Calculated properties

Formula; Symmetry; Case; Theory; Remark; Result
Cu3GaS4; Pmn21; start: r²SCAN; G0W0@r2SCAN; -; "inelastic lifetime τ of 2 eV holes in the G0W0 approximation 1.2 fs; G0W0 hole inelastic mean free path at 2 eV 0.1 nm; electron inelastic mean free path λ at 5 eV in the G0W0 approximation 1.2 nm"
Sc3HfN4; Pm-3m; -; G0W0@r2SCAN; a lower bound; "inelastic lifetime τ of 2 eV holes in the G0W0 approximation 32.9 fs; G0W0 hole inelastic mean free path at 2 eV 14.9 nm"
Sc2NS; P63/mmc; -; G0W0@r2SCAN; a lower bound; "inelastic lifetime τ of 2 eV holes in the G0W0 approximation 32.9 fs; G0W0 hole inelastic mean free path at 2 eV 12.6 nm"
Pd5Te4; Pmm2; start: r²SCAN; G0W0@r2SCAN; -; "inelastic lifetime τ of 2 eV holes in the G0W0 approximation 4.0 fs; G0W0 hole inelastic mean free path at 2 eV 0.6 nm; electron inelastic mean free path λ at 5 eV in the G0W0 approximation 1.4 nm"
ScReC2; P63/mmc; -; G0W0@r2SCAN; a lower bound; "inelastic lifetime τ of 2 eV holes in the G0W0 approximation 32.9 fs; G0W0 hole inelastic mean free path at 2 eV 10.9 nm"